Cd2SeTe in P-4m2 by AM05 → mh* (harmonic average over directions) 0.123 mₑ